First-principles data

C2N2Zn [I-42d, #122] was studied in r2SCAN+D3(BJ) (remark: doubtful), where its hole mass (harmonic mean over directions) equals 6.017 m_e.
Within r2SCAN+D3(BJ)-ATM+SOC, Xe [P63/mmc] (at 4.5 GPa) is found to have a hole mass (harmonic mean over directions) of 0.777 m_e.
barium strontium zirconium oxide (BaSrZr2O6) [P4/mmm, #123] was studied in MS2 (remark: doubtful), where its hole mass (harmonic mean over directions) equals 1.265 m_e.
Within r2SCAN meta-GGA, layered hexagonal MgMoN2 is found to have a hole mass (harmonic mean over directions) of 0.418 m_e.
Within r2SCAN meta-GGA, magnesium mercury sulfide (MgHg5S6) [R32, #155] is found to have a hole mass (harmonic mean over directions) of 0.647 m_e.
H8Si [I-4m2, #119] (at a pressure of 1 GPa) was studied in vdW-DF (remark: doubtful), where its hole mass (harmonic mean over directions) equals 3.629 m_e.
Within mBJ, vanadium cobalt iridium silicide (V2CoIrSi2) [P-4m2, #115] is found to have a hole mass (harmonic mean over directions) of 0.556 m_e.
Cs3TaSe4 [I-42m] (at 1.5 GPa) was studied in MS-PBEl, where its hole mass (harmonic mean over directions) equals 2.266 m_e.
face-centered cubic Rn was studied in r2SCAN+D4, where its hole mass (harmonic mean over directions) equals 1.206 m_e.
CH6BF4N3 [R3m] (at 2 GPa) was studied in DFT-LDA, where its hole mass (harmonic mean over directions) equals 3.145 m_e.
C5H12Cl2N2Pd [P212121, #19] (at a pressure of 3 GPa) was studied in rVV10 (remark: doubtful), where its hole mass (harmonic mean over directions) equals 3.909 m_e.
Within PBEsol+D3(BJ), magnesium cadmium zinc telluride (Mg2CdZn2Te5) [I-4m2, #119] is found to have a hole mass (harmonic mean over directions) of 0.287 m_e.
Ge2H12B2N2 [P21/c] (at 1 GPa) was studied in LAK, where its hole mass (harmonic mean over directions) equals 1.356 m_e.
Cs2NaFeBr6 [Fm-3m] was studied in HSE06 hybrid DFT (remark: not the ground state; doubtful), where its hole mass (harmonic mean over directions) equals 1.304 m_e.
MnTiF6 [Fm-3m] (-0.5% biaxial strain in the (111) plane) was studied in r2SCAN meta-GGA (remark: doubtful), where its hole mass (harmonic mean over directions) equals 1.512 m_e.
Within PBEsol+D3, CH6N4O4 [P21/c, #14] (at a pressure of 8 GPa) is found to have a hole mass (harmonic mean over directions) of 2.061 m_e.
Cl2O [I41/amd, #141] was studied in EV93 (remark: doubtful), where its hole mass (harmonic mean over directions) equals 5.362 m_e.
Within DFT (PBEsol), thallium silver rhodium chloride (Tl2AgRhCl6) [Fm-3m, #225] (remark: doubtful: two programs disagree under PBEsol) is found to have a hole mass (harmonic mean over directions) of 2.510 m_e.
Within r2SCAN meta-GGA, β′-MoO3 [P21/c] (remark: doubtful) is found to have a hole mass (harmonic mean over directions) of 3.189 m_e.
C12H12O4 [C2/m] (at 4.5 GPa) was studied in HISS+SOC (remark: doubtful), where its hole mass (harmonic mean over directions) equals 1.373 m_e.
Kr [P63/mmc, #194] was studied in DFT-LDA, where its hole mass (harmonic mean over directions) equals 1.478 m_e.
Within DFT (PBEsol), n = 2 Ruddlesden–Popper Ba3Hf2S7 (shear strain of +3.6% between the [110] and [001] directions) is found to have a hole mass (harmonic mean over directions) of 0.756 m_e, an energy relative to the unstrained cell of 2.550 meV/atom and a shear stress of 0.894 GPa.
Within r2SCAN meta-GGA, C2CuK2O6 [Fdd2, #43] (at a pressure of 3 GPa) (remark: doubtful: the result may have an error that comes from the set-up or the analysis) is found to have a hole mass (harmonic mean over directions) of 4.410 m_e.
Within r2SCAN meta-GGA, Ge9Si2Sn [P-4m2, #115] is found to have a hole mass (harmonic mean over directions) of 0.073 m_e.
C5H10N2O5 [C2/c, #15] (at a pressure of 1.5 GPa) was studied in rVV10 (remark: doubtful), where its hole mass (harmonic mean over directions) equals 8.145 m_e.
Within DFT (PBEsol), MgCdHg2Se4 [P-1] (+2.4% biaxial strain in the (010) plane, other dimensions held) is found to have a hole mass (harmonic mean over directions) of 0.787 m_e, an energy relative to the unstrained cell of 4.584 meV/atom and a mean in-plane stress, positive in tension of 1.224 GPa.
MgCd2Zn2O5 [Cm] was studied in DFT-LDA, where its hole mass (harmonic mean over directions) equals 0.267 m_e.
Y2Si2O7 [Fd-3m] (-0.5% uniaxial strain along [110]) was studied in mTASK (remark: doubtful), where its hole mass (harmonic mean over directions) equals 1.560 m_e.
SSeTi [I212121, #24] was studied in DFT (PBEsol), where its hole mass (harmonic mean over directions) equals 0.770 m_e.
Within vdW-DF-cx, SbOBr [P4/nmm] (+3% biaxial strain in the (001) plane) (remark: doubtful: it relaxed to a cell whose proportions differ from the given one's by over 8%) is found to have a hole mass (harmonic mean over directions) of 0.857 m_e, an energy relative to the unstrained cell of 15.63 meV/atom and a mean in-plane stress, positive in tension of 4.069 GPa.
Within r2SCAN meta-GGA, magnesium beryllium selenide (MgBe3Se4) [P-43m, #215] (under biaxial strain of -1.5% in the (001) plane) is found to have a hole mass (harmonic mean over directions) of 0.468 m_e, an energy relative to the unstrained cell of 3.139 meV/atom and a mean in-plane stress, positive in tension of -1.727 GPa.
C10H10Br2N2Pd [C2/m, #12] (under biaxial strain of -2% in the (100) plane) was studied in r2SCAN+rVV10 (remark: doubtful), where its hole mass (harmonic mean over directions) equals 3.150 m_e.